DFT results

| Formula | System | Theory | Remark | Result |
|---|---|---|---|---|
| reaction of adsorbed NH3 with adsorbed Cl to give adsorbed NH2 and adsorbed HCl on Mo(321) pre-covered with 7.2 Cl atoms per nm² | 1.11 nm² surface supercell | optB88-vdW//rev-vdW-DF2 | not checked against measurements | ΔE of reaction with adsorbates at infinite separation 1.31 eV |
| Al(CH3)3* → Al(CH3)2* + CH3* on CH3-precovered (7.9 nm⁻²) Al/Rh-terminated RhAl(110) | 1.01 nm² surface supercell | rev-vdW-DF2 | this method puts whole depositions too far uphill; an adsorbed state may be short-lived | ΔE of reaction with adsorbates at infinite separation 1.19 eV |
| dissociation of adsorbed HCOOH into adsorbed CHOH and O on PF3-precovered Ir(111) (2.9 PF3 per nm²) | 1.03 nm² surface supercell | rev-vdW-DF2 | not checked against measurements | ΔE of reaction with adsorbates at infinite separation 0.24 eV |
| Si36O75H6 model of amorphous SiO2 with a 1:6 OH-to-Si ratio | reaction Si-O + HBr → Si-Br + H-O of one molecule with one Si-O bond, one bond selected for low E_TS, r = 1.63 Å, CN(attacked Si) = 4 O, CN(leaving O) = 2 Si, θ(Si–O–Si) = 136° | r2SCAN on r2SCAN+rVV10 geometries | the same calculation in r2SCAN+rVV10 missed its lab check on reaction energies; the glass is a bond-switching model | E(product) − E(empty glass) − E(free molecule) 0.46 eV |
| SiHF* ⟶ SiF* + H* on the Si-terminated ZrSi2(021) surface (c < a < b) | - | rev-vdW-DF2 | not checked against measurements | ΔE of reaction with adsorbates at infinite separation -0.63 eV |
| reaction CH* → C* + H* on Al/Cu-terminated θ-CuAl2(101) | - | RPBE//rev-vdW-DF2 | not checked against measurements; the surface itself rearranges | ΔE of reaction with adsorbates at infinite separation 0.29 eV |
| dissociation of adsorbed CH3CH(CH3)NCHCH into adsorbed CH3CH(CH3)N and C2H2 on the Al-terminated Ni2Al3(10-11) surface | - | r2SCAN+rVV10//rev-vdW-DF2 | not checked against measurements | ΔE of reaction with adsorbates at infinite separation -0.64 eV |
| CH3CH2OH* dissociation to CH3CHOH* and H* on the Rh(111) surface at a Cp precoverage of 1.9 nm⁻² | 1.57 nm² surface supercell | rev-vdW-DF2 | not checked against measurements | ΔE of reaction with adsorbates at infinite separation -0.12 eV |
| dissociation of SiBr2Cl* into SiBr2* and Cl* on the Si-terminated HfSi(210) surface (lattice parameters b < c < a) | - | RPBE//rev-vdW-DF2 | not checked against measurements | ΔE of reaction with adsorbates at infinite separation -0.31 eV |
| otherwise clean InP(111)A (2×2) | reaction CH3* + H* → CH4(g) (recombinative desorption) at two bonded surface atoms (In-CH3 and P-H), surface cell area 1.80 nm² | rev-vdW-DF2//r2SCAN+rVV10 | not checked against measurements | ΔE to the non-interacting products (reaction energy) -0.42 eV; ΔE(ads. products), pre-desorption reaction energy -0.53 eV; ΔE_des of the gaseous product 0.11 eV |
| reaction SiH2I2* → SiHI2* + H* on Si-terminated PtSi(011) (axes b < a < c) precovered with 3.8 CH2CHCH2 per nm² | 1.58 nm² surface supercell | RPBE//rev-vdW-DF2 | not checked against measurements | ΔE of reaction with adsorbates at infinite separation -0.75 eV |
| non-crystalline SiOₓ of composition x = 1.5 (Si44O66 cell) | reaction Si-Si + HCl → Si-Cl + H-Si of one molecule with one Si-Si bond, reaction at one typical bond 2.33 Å long, with 3 O and 1 Si around the attacked silicon and 1 O and 3 Si around the outgoing one, whose remaining bonds lie 104°, 108° and 114° from the reacting bond | rev-vdW-DF2 on r2SCAN+rVV10 geometries | the same calculation in r2SCAN+rVV10 missed its lab check on reaction energies; the glass is a bond-switching model | E(product) − E(empty glass) − E(free molecule) 0.26 eV |
| the reaction CH3CH2OH* → CH2CH2OH* + H* on Ru(0001) precovered with 5.9 CH3 per nm² | 1.02 nm² cell | optB88-vdW//rev-vdW-DF2 | not checked against measurements | ΔE of reaction with adsorbates at infinite separation -0.15 eV |
| the reaction WO2Cl* → WO2* + Cl* on Si-terminated tetragonal WSi2(112) precovered with 12.9 O per nm² | 1.24 nm² cell | r2SCAN+rVV10//rev-vdW-DF2 | this method puts whole depositions too far uphill; the surface itself rearranges; the layer rearranges into a higher form than its reference, and a lower one may exist; may include a further rebuilding of the surface | ΔE of reaction with adsorbates at infinite separation -0.01 eV |
| amorphous Hf2Si2O5N2 network | reaction Hf-O + HBr → Hf-Br + H-O of one molecule with one Hf-O bond, for one 2.24 Å Hf–O bond giving a low product, where the attacked Hf has 6 O nearest neighbours and the leaving O has 1 Si and 2 Hf at 98° and 142° to the bond | r2SCAN+rVV10 | this method missed its lab check on reaction energies; a learned potential made the glass; other bonds change too; the search is unsure in glasses with a metal; the molecule splits at another bond first | E(product) − E(empty glass) − E(free molecule) -1.25 eV |
| scission of surface-bound SiH3SiH2SiH2 into surface-bound SiH2SiH2 and SiH3 on the Co/Si termination of CoSi2(110) | - | RPBE//rev-vdW-DF2 | not checked against measurements; a bond is so stretched that an adsorbate may be little more than its pieces | ΔE of reaction with adsorbates at infinite separation -0.95 eV |